Computed values

When the As-H pair (As_B–H_i) in cubic boron monoarsenide (charge state 0, C_3v symmetry) is calculated with HSE06 at r2SCAN's lattice, the bond length H-As (at the defect, 64-site cell, one k-point) is 1.588 Å.